| Formula | Symmetry | Functional | Result |
|---|---|---|---|
| monoclinic La6Ir2In | #12 | r2SCAN | mean Bader basin volume (La) 27.3 Å³; mean Bader basin volume (Ir) 29.7 Å³; mean Bader basin volume (In) 46.6 Å³ |
| tetragonal La2Pd3ZnSi4 | #115 | r2SCAN | wavelength (dip in reflectance) 670 nm; reflectance (dip in reflectance) 46 % |
| orthorhombic ScAu4In | #65 | r2SCAN | electrons per atom (filled shells, In 5p) 2.5; band centre from the Fermi level (filled shells, In 5p) -3.95 eV |
| tetragonal Sr2Cu4AgGe3 | #115 | r2SCAN | electrons per atom (filled shells, Ge 4p) 3.6; band centre from the Fermi level (filled shells, Ge 4p) -2.59 eV |